GGA-PBEsol run on IrAgCu2 in P2/m finished: Poisson's ratio (Hill average) = 0.351, longitudinal speed of sound in a polycrystal = 4.660 km/s, transverse speed of sound in a polycrystal = 2.234 km/s, elastic Debye temperature = 314.2 K
HISS run on Ca4Co in Pm-3m, No. 221 finished: Poisson's ratio (Hill average) = 0.251, longitudinal speed of sound in a polycrystal = 4.734 km/s, transverse speed of sound in a polycrystal = 2.729 km/s, elastic Debye temperature = 277.9 K
GGA-PBEsol run on Cr2Ru3Ir3 in Fmmm, No. 69 finished: Poisson's ratio (Hill average) = 0.245, longitudinal speed of sound in a polycrystal = 6.253 km/s, transverse speed of sound in a polycrystal = 3.634 km/s, elastic Debye temperature = 508.1 K
GGA-PBEsol run on Zr6AuAg in Pm-3, No. 200 finished: Poisson's ratio (Hill average) = 0.315, longitudinal speed of sound in a polycrystal = 4.668 km/s, transverse speed of sound in a polycrystal = 2.428 km/s, elastic Debye temperature = 296.1 K
GGA-PBEsol run on B2 ScRu in Pm-3m, No. 221 finished: Poisson's ratio (Hill average) = 0.335, longitudinal speed of sound in a polycrystal = 5.534 km/s, transverse speed of sound in a polycrystal = 2.759 km/s, elastic Debye temperature = 366.9 K
HISS run on Tl4AsBi3 in P-43m, No. 215 finished: Poisson's ratio (Hill average) = 0.330, longitudinal speed of sound in a polycrystal = 2.590 km/s, transverse speed of sound in a polycrystal = 1.305 km/s, elastic Debye temperature = 130.6 K
GGA-PBEsol run on ordered Co2Ga0.5Al0.5Sn in Pmmm, No. 47 finished: Poisson's ratio (Hill average) = 0.310, longitudinal speed of sound in a polycrystal = 5.503 km/s, transverse speed of sound in a polycrystal = 2.887 km/s, elastic Debye temperature = 407.1 K
GGA-PBEsol run on NbPtGa in F-43m finished: Poisson's ratio (Hill average) = 0.327, longitudinal speed of sound in a polycrystal = 5.038 km/s, transverse speed of sound in a polycrystal = 2.554 km/s, elastic Debye temperature = 325.7 K
HSE run on RhIr7 in Fm-3m, No. 225 finished: Poisson's ratio (Hill average) = 0.236, longitudinal speed of sound in a polycrystal = 5.755 km/s, transverse speed of sound in a polycrystal = 3.384 km/s, elastic Debye temperature = 464.2 K
GGA-PBEsol run on SrMg4Sc in F-43m finished: Poisson's ratio (Hill average) = 0.272, longitudinal speed of sound in a polycrystal = 5.026 km/s, transverse speed of sound in a polycrystal = 2.813 km/s, elastic Debye temperature = 313.4 K
GGA-PBEsol run on Cs2SrZnBr6 in Fm-3m, No. 225 finished: Poisson's ratio (Hill average) = 0.319, longitudinal speed of sound in a polycrystal = 2.997 km/s, transverse speed of sound in a polycrystal = 1.546 km/s, elastic Debye temperature = 158.9 K
GGA-PBEsol run on cubic HgF2 finished: Poisson's ratio (Hill average) = 0.426, longitudinal speed of sound in a polycrystal = 3.649 km/s, transverse speed of sound in a polycrystal = 1.306 km/s, elastic Debye temperature = 182.3 K
GGA-PBEsol run on MnFeCoSn in Pmmm finished: Poisson's ratio (Hill average) = 0.318, longitudinal speed of sound in a polycrystal = 5.315 km/s, transverse speed of sound in a polycrystal = 2.747 km/s, elastic Debye temperature = 387.9 K
HSE12 run on Zr6PtIn in Pm-3 finished: Poisson's ratio (Hill average) = 0.308, longitudinal speed of sound in a polycrystal = 4.775 km/s, transverse speed of sound in a polycrystal = 2.513 km/s, elastic Debye temperature = 302.3 K
HSE run on Hf6NiPt in Pm-3 finished: Poisson's ratio (Hill average) = 0.437
vdW-DF3-opt1 run on MgRh3B in Pm-3m, No. 221 finished: Poisson's ratio (Hill average) = 0.276, longitudinal speed of sound in a polycrystal = 6.247 km/s, transverse speed of sound in a polycrystal = 3.477 km/s, elastic Debye temperature = 484.5 K
GGA-PBEsol run on Y2GaGe in Amm2, No. 38 finished: Poisson's ratio (Hill average) = 0.215, longitudinal speed of sound in a polycrystal = 5.171 km/s, transverse speed of sound in a polycrystal = 3.116 km/s, elastic Debye temperature = 363.2 K
GGA-PBEsol run on PtSe2 in Fd-3m finished: Poisson's ratio (Hill average) = 0.295, longitudinal speed of sound in a polycrystal = 2.925 km/s, transverse speed of sound in a polycrystal = 1.578 km/s, elastic Debye temperature = 182.9 K
GGA-PBEsol run on Mg3PCl3 in Pm-3m, No. 221 finished: Poisson's ratio (Hill average) = 0.229, longitudinal speed of sound in a polycrystal = 6.539 km/s, transverse speed of sound in a polycrystal = 3.877 km/s, elastic Debye temperature = 471.3 K
GGA-PBEsol run on RhAsSe in P2_13, No. 198 finished: Poisson's ratio (Hill average) = 0.255, longitudinal speed of sound in a polycrystal = 5.753 km/s, transverse speed of sound in a polycrystal = 3.300 km/s, elastic Debye temperature = 421.8 K
GAM run on ordered Mg0.5Zn0.5KF3 in Fm-3m, No. 225 finished: Poisson's ratio (Hill average) = 0.270, longitudinal speed of sound in a polycrystal = 5.925 km/s, transverse speed of sound in a polycrystal = 3.325 km/s, elastic Debye temperature = 460.5 K
LDA run on KNa2Bi in Fm-3m, No. 225, fixed KNa2Sb cell finished: Poisson's ratio (Hill average) = 0.230, longitudinal speed of sound in a polycrystal = 3.304 km/s, transverse speed of sound in a polycrystal = 1.957 km/s, elastic Debye temperature = 216.2 K
LDA run on ZnSnF6 in Fm-3m, No. 225 finished: Poisson's ratio (Hill average) = 0.346, longitudinal speed of sound in a polycrystal = 6.188 km/s, transverse speed of sound in a polycrystal = 3.001 km/s, elastic Debye temperature = 405.8 K